Calculated properties

Pb$_{8}$SSe$_{6}$Te [P2/m]; rev-vdW-DF2 (remark: doubtful: it includes the strain energy of another functional's geometry); energy of mixing ΔE$_{mix}$ (reference states: Pb$_{4}$SSe$_{3}$ and Pb$_{4}$TeSe$_{3}$, both in space group R$\bar{3}$m): 7.930 meV/atom